Computed values

Formula	Space group	Case	Theory	Longest distance from C to its first shell of neighbours [Å]	Change in volume [%]
triclinic C9H5N	P-1	at 1.5 GPa	r²SCAN+D3(BJ)	1.407	-10.19